DFT results

Crystal & Case & Functional & Remark & Binding energy offset of the zinc 2p3/2 photoemission peak from the substrate's own peak [eV] \\
\hline
hydroxylated wurtzite ZnO(0001), with 5.6 bridging OH per nm² & surface Zn atom (bonded to 4 O; 1.2 Å below the adsorbate-free surface's top heavy atom; one of 5 alike) beside reacted SiHMe3 (split into C3H9Si (on O) and H (on Zn)), coverage 0.92 per nm² & PBEsol ΔSCF on r2SCAN+rVV10 geometries & its lab check passed, but had no case like this; the slab has an unscreened polarization field; the slab's own field lowers the top's lines by roughly 0.2 eV against the substrate's; other products may be lower & 0.49 \\